Calculated properties

triclinic Pt₄Ni₃Co (space group P1, triclinic)
functional: HISS
average DOS within approximately ±0.4 eV of the Fermi level: 0.268 states/eV per atom
spin polarisation of the electronic states near the Fermi level: -15.78 %
largest local magnetic moment (spin contribution): 2.388 μB

HgZn5Te6 (space group R3), As substituting for Te (site 2 of 4), 1 in 12
functional: r²SCAN
substitutional energy: 1.31 eV

orthorhombic AlGa₂InAs₄ (space group Pmm2, orthorhombic), neutral arsenic vacancy defect (VAs) (next to 2 Al and 2 In), 32-atom supercell, referenced to the pure elements
functional: r²SCAN
defect formation energy: 3.17 eV

tetragonal In₄TaTi₅ (space group P4/mmm, tetragonal), neutral interstitial carbon (Cᵢ), 40-atom supercell, referenced to the pure elements
functional: PET-MAD-S 1.6 (machine-learned potential)
defect formation energy: -1.30 eV